With HSE06 on r²SCAN geometries, we obtain for an In atom (with a share of the trapped electrons; neighbours O at 2.10, 2.13, 2.31 and 2.34 Å; nearest metal Zn at 2.85 Å; 2.83 Å from the defect) at interstitial H (charge -1; as a hydroxyl; nearest metals Zn at 2.5 Å, Ga at 2.6 Å, Zn at 2.6 Å, Ga at 2.8 Å and In at 2.8 Å) in InGaZnO₄ (amorphous, quench rate = 270 K/ps) (remark: such values missed their lab check, which had only other elements; a learned potential made the glass; it may ionize in a larger cell; metals trap two of the electrons, and in HSE06 such forms are almost never as stable as charge +1) a ¹¹⁵In C_Q of -281 MHz and an EFG asymmetry parameter η of 0.35. Calculations on an In atom (bonded to 5 O at 2.04 to 2.36 Å) in amorphous In-Ga-Zn-O (In:Ga:Zn = 2:1:1) (melt-quench model no. 4, without defects) with LAK on r²SCAN geometries (remark: such values missed their lab check, which had only other elements; a learned potential made the glass) yield a ¹¹⁵In C_Q of -325 MHz. Calculations on an In atom (bonded to 6 O; 3.86 Å from the defect) at an O vacancy (charge +2; the missing O was bonded to 3 In; nearest metals In at 2.4 Å, In at 2.6 Å, In at 2.8 Å, In at 3.8 Å and In at 3.9 Å) in amorphous In₂O₃ with LAK on r²SCAN geometries (remark: such values missed their lab check, which had only other elements; a learned potential made the glass) yield a ¹¹⁵In C_Q of -185 MHz. With HSE06 on r²SCAN geometries, we obtain for an In atom (bonded to 6 O; 3.59 Å from the defect) at interstitial H (charge -1; as H on metal; nearest metals Zn at 1.8 Å, In at 1.9 Å, Zn at 2.9 Å, Ga at 3.0 Å and Zn at 3.2 Å) in amorphous In-Ga-Zn-O (In:Ga:Zn = 1:1:2) (remark: such values missed their lab check, which had only other elements; a learned potential made the glass; usually not the lowest form at this charge) a ¹¹⁵In C_Q of -127 MHz. With r2SCAN meta-GGA, we obtain for an In atom (bonded to 6 O; 3.61 Å from the defect) at interstitial H (charge -1; as a hydroxyl; nearest metals In at 2.5 Å, Zn at 2.7 Å, In at 2.7 Å, In at 2.8 Å and Zn at 3.1 Å) in amorphous In-Ga-Zn-O (In:Ga:Zn = 3:1:1) (remark: such values missed their lab check, which had only other elements; a learned potential made the glass; it may ionize in a larger cell; metals trap two of the electrons, and in HSE06 such forms are almost never as stable as charge +1) a ¹¹⁵In C_Q of -136 MHz and an EFG asymmetry parameter η of 0.86. Calculations on an In atom (neighbours O at 2.09, 2.22, 2.24, 2.30 and 2.45 Å; H at 1.79 Å; nearest metal In at 3.11 Å; 1.79 Å from the defect) at an O vacancy holding two H (charge 0; as two H on metals; the missing O was bonded to 3 In and 1 Zn; nearest metals In at 2.0 Å, In at 2.5 Å, Zn at 2.5 Å, In at 2.7 Å and In at 2.8 Å) in amorphous In-Ga-Zn oxide (In:Ga:Zn = 5:1:3) with LAK on r²SCAN geometries (remark: such values missed their lab check, which had only other elements; a learned potential made the glass; includes a lasting rearrangement of the glass) yield a ¹¹⁵In C_Q of -379 MHz and an EFG asymmetry parameter η of 0.28. Calculations on an In atom (neighbours O at 2.13, 2.22, 2.25, 2.27 and 2.36 Å; H at 1.91 Å; nearest metal Ga at 3.17 Å; 1.91 Å from the defect) at an O vacancy holding one H (charge +1; as H on metal; the missing O was bonded to 3 In and 1 Ga; nearest metals In at 2.1 Å, Ga at 2.2 Å, In at 2.3 Å, In at 2.7 Å and Zn at 3.0 Å) in amorphous In-Ga-Zn oxide (In:Ga:Zn = 4:1:1) with r2SCAN meta-GGA (remark: such values missed their lab check, which had only other elements; a learned potential made the glass) yield a ¹¹⁵In C_Q of -188 MHz and an EFG asymmetry parameter η of 0.52. Calculations on an In atom (bonded to 5 O and 1 H; to 6 O without the defect; 1.96 Å from the defect) at an O vacancy holding two H (charge +2; as one H on metal and a hydroxyl; the missing O was bonded to 3 In and 1 Ga; nearest metals In at 2.1 Å, Ga at 2.1 Å, In at 2.4 Å, In at 2.6 Å and In at 3.3 Å) in amorphous In-Ga oxide (In:Ga = 2:1) with r2SCAN meta-GGA (remark: such values missed their lab check, which had only other elements; a learned potential made the glass; the sign means little, as η is near 1) yield a ¹¹⁵In C_Q of 138 MHz and an EFG asymmetry parameter η of 0.91. With LAK on r²SCAN geometries, we obtain for an In atom (with a share of the trapped electrons; neighbours O at 2.07, 2.13, 2.27 and 2.34 Å; nearest metal In at 2.97 Å; 1.72 Å from the defect) at an O vacancy (charge 0; the missing O was bonded to 4 In; nearest metals In at 1.7 Å, In at 2.1 Å, In at 2.2 Å, In at 2.4 Å and Ga at 3.4 Å) in amorphous In-Ga-Zn-O (In:Ga:Zn = 3:1:2) (remark: such values missed their lab check, which had only other elements; a learned potential made the glass; includes a lasting rearrangement of the glass; the sign means little, as η is near 1) a ¹¹⁵In C_Q of -308 MHz and an EFG asymmetry parameter η of 0.88. With LAK on r²SCAN geometries, we obtain for an In atom (bonded to 6 O; 3.83 Å from the defect) at interstitial H (charge -1; as a hydroxyl; nearest metals Zn at 2.7 Å, Ga at 2.7 Å, Zn at 2.7 Å, In at 2.8 Å and In at 3.0 Å) in amorphous In-Ga-Zn-O (In:Ga:Zn = 4:2:3) (remark: such values missed their lab check, which had only other elements; a learned potential made the glass; metals trap two of the electrons, and in HSE06 such forms are almost never as stable as charge +1; includes a lasting rearrangement of the glass) a ¹¹⁵In C_Q of 95 MHz. With LAK on r²SCAN geometries, we obtain for an In atom (bonded to 5 O; 3.28 Å from the defect) at an O vacancy holding two H (charge 0; as two H on metals; the missing O was bonded to 3 In; nearest metals In at 2.0 Å, In at 2.1 Å, In at 2.3 Å, In at 2.8 Å and In at 3.3 Å) in amorphous indium-zinc oxide (5:1 In:Zn) (remark: such values missed their lab check, which had only other elements; a learned potential made the glass) a ¹¹⁵In C_Q of 171 MHz. With HSE06 on r²SCAN geometries, we obtain for an In atom (bonded to 6 O; 3.05 Å from the defect) at interstitial H (charge -1; as a hydroxyl; nearest metals Ga at 2.4 Å, Ga at 2.5 Å, Ga at 2.5 Å, Ga at 2.8 Å and In at 2.9 Å) in amorphous indium-gallium oxide (1:1 In:Ga) (remark: such values missed their lab check, which had only other elements; a learned potential made the glass; it may ionize in a larger cell; metals trap two of the electrons, and in HSE06 such forms are almost never as stable as charge +1; includes a lasting rearrangement of the glass) a ¹¹⁵In C_Q of -268 MHz. Calculations on an In atom (bonded to 5 O at 2.02 to 2.31 Å) in amorphous In-Ga oxide (In:Ga = 3:1) (defect-free, quenched sample 1) with LAK on r²SCAN geometries (remark: such values missed their lab check, which had only other elements; a learned potential made the glass) yield a ¹¹⁵In C_Q of 178 MHz. With r2SCAN meta-GGA, we obtain for an In atom (bonded to 5 O; 3.09 Å from the defect) at interstitial H (charge +1; as a hydroxyl; nearest metals Zn at 2.4 Å, Zn at 2.6 Å, Zn at 2.6 Å, Zn at 2.6 Å and Zn at 2.7 Å) in amorphous In-Zn oxide (In:Zn = 1:2) (remark: such values missed their lab check, which had only other elements; a learned potential made the glass; the structure isn't a minimum in HSE06) a ¹¹⁵In C_Q of 166 MHz and an EFG asymmetry parameter η of 0.87. With HSE06 on r²SCAN geometries, we obtain for an In atom (bonded to 5 O at 2.07 to 2.30 Å) in amorphous In-Zn oxide (In:Zn = 1:1) (defect-free, quenched sample 4) (remark: such values missed their lab check, which had only other elements; a learned potential made the glass; the sign means little, as η is near 1) a ¹¹⁵In C_Q of -211 MHz. With LAK on r²SCAN geometries, we obtain for an In atom (bonded to 5 O; 2.95 Å from the defect) at an O vacancy holding one H (charge -1; as H on metal; the missing O was bonded to 3 In; nearest metals In at 2.1 Å, In at 2.1 Å, In at 2.2 Å, Ga at 3.3 Å and In at 3.3 Å) in amorphous In-Ga-Zn-O (In:Ga:Zn = 2:1:2) (remark: such values missed their lab check, which had only other elements; a learned potential made the glass; metals trap two of the electrons, and in HSE06 such forms are almost never as stable as charge +1) a ¹¹⁵In C_Q of 150 MHz.